{"formula": "La2Mo2Si2C", "sg": "C2/m", "xc": "r²SCAN", "permittivity at 633 nm (ε1)": 7.0, "permittivity at 633 nm (ε2)": 20}